Simulation summary

HgK2SiTe4 [I-42m] by HSE06 hybrid DFT -> lattice parameter a 8.666 Å, unit cell dimension c 7.272 Å, theoretical density 4.970 g cm⁻³, average nearest-neighbor distance 2.845 Å
Br [I4/mmm] by r²SCAN+rVV10 -> lattice parameter a 2.839 Å, unit cell dimension c 6.944 Å, theoretical density 4.741 g cm⁻³, average nearest-neighbor distance 2.839 Å [experiment: Br2 (orthorhombic, Cmce): density 4.2 g/cm³ (0 K)]